Computed values

Task: estimate the GGA-PBE result for a neutral Li interstitial in W3MoS6Se2 in P3m1 (36-atom cell, from the pure elements) (remark: doubtful: it includes the strain energy of another functional's geometry).
Answer: ΔE_f -0.18 eV

Q: What does MACE-MPA-0 (machine-learned potential) give for V_Ti[0] in cubic TiSrO3 (relative to the pure elements, supercell of 40 atoms)?
A: The ΔE_f is 14.62 eV.

Q: What does HSE give for rhombohedral AlScBiLaO6 in R3?
A: The computed band gap is 4.16 eV.

Q: What does GGA-PBE give for V_Ir[0] in cubic Al2IrLi in Fm-3m (32 atoms per supercell)?
A: The density of states within about 0.4 eV of the Fermi energy is 0.352 states/eV per atom.

Q: What does GGA-PBEsol give for tetragonal ordered InP0.2As0.8 in I-4?
A: The mean atomic volume is 27.6 Å^3/atom.

Task: estimate the rev-vdW-DF2 result for a two-dimensional crystal of orthorhombic PbBr2 in Cmce (1-layer-thick film).
Answer: electron affinity (EA) 4.40 eV

Task: estimate the MACE-MPA-0 (machine-learned potential) result for rhombohedral NaSbSeTe in R3m.
Answer: Voigt–Reuss–Hill shear modulus 14.56 GPa, VRH Young's modulus 37.52 GPa, C11 58.49 GPa, C12 22.08 GPa, C13 17.96 GPa and C33 39.08 GPa

Q: What does r²SCAN give for V_Ti[0] in rhombohedral Al2Ru4NbTi in R-3m (32 atoms per supercell)?
A: The average outward displacement of the defect's nearest neighbors is -0.031 Å and the largest displacement of a host atom is 0.032 Å.